First-principles data

[DFT-PBEsol] S3SeTeZn5(010) surface (#44), 5.9 Å thick layer: calculated E_g = 1.4 eV
[RPBE] Sr4MgZnB4O12 (C2/m): calculated E_g = 4.3 eV
[HSE06+D3(BJ)] Bi4S6Sb4SeTe5 (#6): calculated E_g = 0.8 eV
[DFT-PBEsol] GeNiPtSi(110) surface (#99), 7.0 Å thick layer: calculated E_g = 0.0 eV
[DFT-r2SCAN] gadolinium monosulfide (GdS) (#225), (110) face, 3.9 Å thick layer (remark: not the ground state): calculated E_g = 0.0 eV
[DFT-PBE] PdPtSi2(100) surface (#31), 5.4 Å thick layer: calculated E_g = 0.0 eV
[WC] NbW3 (#65): calculated E_g = 0.0 eV
[DFT-HSE06] W2MoSi6 (C222): calculated E_g = 0.3 eV